Calculated properties

* clean RuAl(110) surface, Si atom (bonded to N and 3 C; one of 2 alike) of intact adsorbed SiMe3(NHSiMe3), adsorbed at an areal density of 1.00/nm²: r2SCAN+rVV10 (remark: at best metastable, as a reacted form is lower) Si-N bond distance 1.73 Å, length of the shortest silicon–carbon bond 1.86 Å, longest Si–C bond 1.88 Å, height h above the top non-H atom of the adsorbate-free slab 4.1 Å